{"formula": "non-crystalline InGaZnO4 formed by cooling at 270 kelvin per picosecond", "case": "Zn atom (bonded to 4 O; 3.91 Å from the defect) at an O vacancy (charge +2; the missing O was bonded to 1 In and 2 Ga; nearest metals Ga at 1.6 Å, Ga at 2.1 Å, In at 2.3 Å, In at 3.3 Å and Zn at 3.6 Å)", "xc": "r2SCAN", "remark": "not checked against measurements; a learned potential made the glass; includes a lasting rearrangement of the glass; without the cell's charged background, about 0.2 eV higher per unit of positive charge; with the core hole its sign may differ", "initial-state zinc 1s core-electron binding energy minus its mean value in the film without defects [eV]": -0.27, "Zn 1s binding energy shift in the initial-state approximation, relative to the same atom without the defect [eV]": -0.11}